Simulation summary

- Zr3Ir2PdAl3 in P-62m: r²SCAN density of electronic states g(E) within roughly 0.4 eV on either side of the Fermi level 0.403 states/eV per atom
- Co1 Ni5 Pd2 in #160, Li dopant on a Ni site (site 3 of 5), doped with 5% lithium: r²SCAN density of electronic states g(E) within roughly 0.4 eV on either side of the Fermi level 1.036 states/eV per atom, spin polarization around the Fermi energy -72.97 %, total spin magnetic moment of the cell 24.13 μB, highest spin magnetic moment among all atomic sites 2.072 μB